DFT results

Q: What does DFT-HSE06 give for a neutral S vacancy (site 1 of 3) in a sheet of ordered VSnS$_{1.5}$Se$_{2.5}$ (36-atom cell)?
A: The net spin magnetic moment per cell is 8 μB and the largest on-site spin moment is 1.698 μB.

Q: What does DFT-HSE06 give for the (110) surface of AgHS [Ama2] (8.6 Å film)?
A: The calculated minimum vertical band gap is 2.869 eV.

Task: estimate the HSEsol result for the (010) surface of Be2HgZnS4 [Cm] (5.5 Å film).
Answer: CBM depth below vacuum 3.5 eV

Q: What does DFT-HSE06 give for Cd2Zn6S5Te3 [P3m1]?
A: The unit cell dimension a is 4.096 Å and the cell parameter along the c axis is 27.07 Å.